First-principles data

formula  system  method  remark  energy change of reaction from isolated reactants to adsorbed products [eV]  reaction energy from the separated reactants to the separated products [eV]  desorption energy E$_{des}$ of the gas-phase product [eV]
amorphous HfO2 with 6.7 OH per nm², carrying the product of O-H* + Ru(PhEt)(Et-chd) → O-Ru(PhEt)(Et-chd·H)*  reaction Ru(PhEt)(Et-chd·H)* + H2 → Ru(Et-chd·H)(H2)* + PhEt (with further changes of bonds), 1.19 nm² cell  rev-vdW-DF2//r2SCAN+rVV10  not checked against measurements; one patch of a glass that a learned potential made; other bonds change too; the precursor's own reaction is doubtful  -0.02  0.01  0.03